Simulation summary

crystal  space group  case  method  remark  result
K adatom on free-standing monolayer 2H-WSe2  -  -  rev-vdW-DF2  -  favoured charge state q for EF in the middle of the gap 1 e
amorphous SiO2 surface with an OH density of 4.1 nm⁻²  -  reaction O-H* + (O)2TaCl3* → (O)3TaCl2* + HCl (later ligand exchange; following O-H* + TaCl5 → O-TaCl4* + HCl and then O-H* + O-TaCl4* → (O)2TaCl3* + HCl; the grafted Ta is bonded to two O of the surface), A = 1.45 nm² per surface cell  ωB97M-V//r2SCAN+rVV10  r2SCAN+rVV10 missed its lab check on barriers; may be largely strain; one patch of a glass that a learned potential made  ΔE‡ 1.24 eV; ΔE‡_rev (adsorbed products) 0.62 eV
Mo in place of one Ru atom in the top plane of the Ru(0001) surface  -  -  rev-vdW-DF2  -  Mo height above the topmost atoms of the clean surface 0.02 Å; off-site displacement of Mo 0.02 Å; shortest Mo–Ru distance 2.59 Å; Bader charge of the molybdenum atom 0.64 e; largest shift in a host atom's position 0.02 Å
Cu(hfac)2 adsorbed on Al-terminated θ-CuAl2(001) precovered with 2.7 C2H5 per nm²  -  1.83 nm² cell, hfac: hexafluoroacetylacetonate  optB88-vdW//rev-vdW-DF2  the same calculation in rev-vdW-DF2 missed its lab check on clean surfaces; the surface itself rearranges; it may split as it lands; it binds differently on the clean surface  adsorption energy penalty vs. the clean surface (positive = weaker binding) 0.24 eV
dititanium nitride (Ti2N)  No. 136  ruthenium impurity atoms dissolved, Δμi ≤ 0 and vacancy E_f ≥ 0 as the only bounds on the rich limits, no limits from other compounds  optB86b-vdW on r2SCAN geometries  the same calculation in r2SCAN missed its lab check  equilibrium activation energy for diffusion by the Ti vacancy mechanism, relative to its most stable site (Ti-rich limit) 6.22 eV; N-rich equilibrium activation enthalpy of diffusion via V_Ti, with its most stable site as the zero of energy 4.04 eV
Sn-doped antipolar orthorhombic Pbca Hf0.5Zr0.5O2 with 12.5% of the cation sites occupied by Sn  -  fully relaxed Hf14Zr14Sn4O64 supercell, one special quasi-random structure  r2SCAN+rVV10  -  average QTAIM atomic charge of Sn 2.60 e; average QTAIM atomic charge of Hf 2.73 e; average QTAIM atomic charge of Zr 2.69 e; average QTAIM atomic charge of O -1.35 e
amorphous InGaZnO4 of low density (5.24 g/cm³)  -  O atom (bonded to 1 In and 2 Ga; 3.05 Å from the defect) at an O vacancy holding one H (charge +1; as H on metal; the missing O was bonded to 2 Ga and 1 Zn; nearest metals Ga at 1.7 Å, Zn at 1.8 Å, Ga at 2.8 Å, Zn at 3.4 Å and Ga at 3.7 Å)  LAK on r2SCAN geometries  such values missed their lab check; a learned potential made the glass; the structure isn't a minimum in HSE06; includes a lasting rearrangement of the glass  C_Q(¹⁷O) 4.29 MHz
gas-phase protolysis MoOF4 + HN(CH3)2 → MoO(N(CH3)2)F3 + HF  -  -  transition-state theory with Eckart tunneling on ωB97M-V//ωB97X-D3(BJ)  this method missed its lab check on rates  common logarithm of the limiting high-pressure reaction probability per collision at 100 °C -8.6; common logarithm of the limiting high-pressure reaction probability per collision at 200 °C -7.8; common logarithm of the limiting high-pressure reaction probability per collision at 300 °C -7.3; common logarithm of the limiting high-pressure reaction probability per collision at 400 °C -7.0
C_O substitutional defect in an Ru(0001)/amorphous HfO2/Ru(0001) metal-insulator-metal stack  -  1.3 Å from the terminating plane of the electrode at interface 1, local bonding 3 Hf + 1 Ru, density per area 10.5×10¹³ cm⁻²  PBEsol  one site in one model; the defect moves or rebonds away from this site; includes another atom's leaving its site; includes a wider rearrangement of the stack; not checked against measurements  energy to form the defect with electrons exchanged at the electrode Fermi level and atoms with graphite and free O2 molecules 3.54 eV
α-Al2O3  R-3c  interstitial Pd  DD-RSH-CAM  a further charge may be stable; a lower state may be missing; this method missed its lab check  lowest stable charge state -2 e
amorphous InGaZnO_x (In/Ga/Zn molar ratio 5/1/3)  -  Zn atom (neighbours O at 1.87, 2.02 and 2.31 Å; H at 1.60 Å; nearest metal Zn at 2.88 Å; 1.6 Å from the defect) at an O vacancy holding one H (charge +1; as H on metal; the missing O was bonded to 3 In and 1 Zn; nearest metals Zn at 1.8 Å, In at 2.2 Å, In at 2.3 Å, In at 2.5 Å and In at 3.6 Å)  r2SCAN  such values missed their lab check; a learned potential made the glass  zinc-67 quadrupolar coupling C_Q 38.4 MHz; EFG tensor asymmetry 0.71
gaseous LaCp2(OEt)  -  -  PBE0-D3(BJ)  -  shortest center-to-ligand La-C distance 2.814 Å; longest La–C distance from central atom to ligand 2.839 Å; central-atom-to-ligand La-O distance 2.130 Å; IAO partial charge of the central La atom 1.21 e; Q_Bader of the central La 1.99 e
the gas-phase reaction Ni(CO)3(thf) → Ni(CO)3 + THF  -  thf: tetrahydrofuran  PBE0-D3(BJ)  this method missed its lab check  BDE at 298 K 34.5 kJ/mol; ΔS_rxn at 298 K and 1 bar 150 J/(mol K)
oxygen-deficient brookite TiO2 with 1 O vacancy and 2 Ti-site Y per 8 f.u.  -  most stable of the configurations tested, unstressed  HSE06 on r2SCAN+rVV10 geometries  the same calculation in r2SCAN+rVV10 missed its lab check; the brookite cell is partly reconstructed; these methods wrongly put other TiO2 phases below rutile; the brookite cell's phonons weren't tested  E_rel (rutile reference) -129.2 meV per formula unit
HCl adsorbed on GaN(10-10), with one F on each top Ga and one H on each top N  -  coverage 1.01 per nm², reacted: split into Cl (on Ga) and HF (with F from the surface, unbound), 1 Cl-H bond opened  rev-vdW-DF2//r2SCAN+rVV10  not checked against measurements; other products may be lower  reactive chemisorption energy, gas-phase reference (negative = exothermic) -0.77 eV
Cp adsorbed on Al/Ni-terminated NiAl(110) precovered with 0.6 Ni(Cp) per nm²  -  in-plane cell area 1.64 nm²  rev-vdW-DF2  this method missed its lab check on clean surfaces; the clean surface's cell may differ in width  adsorption energy penalty vs. the clean surface (positive = weaker binding) 0.03 eV
clean (100) surface of TiN  -  bis(ethylcyclopentadienyl)ruthenium adsorbed on a full inhibitor layer of hexafluoroacetylacetone (enol) (bound by Hhfac → C5HO2F6* + ½ H2; 2.8 per nm²), less one molecule per cell,, A = 1.78 nm² per cell  rev-vdW-DF2//r2SCAN+rVV10  not checked against measurements; its electronic state is in doubt  adsorption energy of the intact molecule, negative when bound -0.51 eV
gaseous GaCl2(Me-amd)⁺  -  doublet, cation of: dichloro(N,N'-dimethylacetamidinato)gallium  ωB97X-D3(BJ)  -  central atom–ligand distance d(Ga–Cl) 2.099 Å; central atom–ligand distance d(Ga–N) 2.063 Å; ∠Cl–Ga–Cl 130 deg; Cl–Ga–N angle 111 deg; ∠N–Ga–N 63 deg
clean W(110) surface  -  surface W atom (bonded to 10 W, and to Mo and Cl of the adsorbate; level with the adsorbate-free surface's top heavy atom; one of 2 alike) beside the adsorbed product of the step MoCl3* → MoCl2* + Cl* (earlier: MoCl5 dissociates at its bond to Cl, then the fragment gives Cl to the face), at a coverage of 0.88/nm²  r2SCAN ΔSCF on r2SCAN+rVV10 geometries  its lab check passed, but had no case like this; one Cl had left the Mo atom beforehand, which the equation doesn't show; the product may have lower forms  W 4f7/2 binding energy (referenced to the Fermi level, calibrated to one measured line) 31.27 eV; W 4f7/2 chemical shift referenced to the substrate's own W 4f7/2 line -0.12 eV; initial-state contribution to the substrate-referenced tungsten 4f7/2 binding-energy shift -0.09 eV; final-state contribution to the W 4f7/2 core-level shift relative to the substrate peak -0.03 eV
carbon (C)  No. 227  substitutional Cl, charge +1, spin 1, about C2v symmetry, nucleus: C with 4 C at 1.52 to 1.55 Å, 2.25 Å from the atom with the most spin, mean of 4 alike  HSE06  -  smallest-magnitude principal value of the ¹³C hyperfine tensor 15.9 MHz; intermediate-magnitude principal value of the ¹³C hyperfine tensor 16.2 MHz; ¹³C hyperfine principal value Azz (largest in magnitude) 20.8 MHz; core spin-polarisation contribution to the ¹³C Fermi contact term -0.92 MHz
4H-silicon carbide  -  Tc replacing Si, energetically preferred configuration in each charge state  HSE06  not checked against measurements  ΔV_rel (q = -1, EF = EV) 6.8 Å³; defect relaxation volume in charge state -1 at EF = E_CBM 6.4 Å³; strain derivative of the defect formation energy, dE_f/dε, for biaxial tension in the (001) plane, q = -1, EF at the VBM -147 meV/%; dE^f/dε under [100] uniaxial tension, charge state -1, EF = EV -58 meV/%
otherwise H-covered Si(001)-2×1  -  band of the antisymmetric Si-H stretch of SiH3 bonded to Ge (4 modes per cell) at the reacting site after the step Si2H6(g) → SiH3* + SiH3* (at the two atoms of one dimer (bare Ge and bare Ge)), 2.4 nm² cell  rev-vdW-DF2  the product may have lower forms  average length of the stretching bonds 1.496 Å
gaseous Cu(OH)2  -  name: dihydroxocopper  ωB97M-V//ωB97X-D3(BJ)  not checked against measurements  adiabatic ionization energy 10.26 eV
the reaction Zn(C2H5)* + IrF6* → Zn(C2H5)F* + IrF5* on Ir(111)  -  -  RPBE//rev-vdW-DF2  this method puts whole depositions too far uphill  ΔE_rxn (species adsorbed separately) -0.34 eV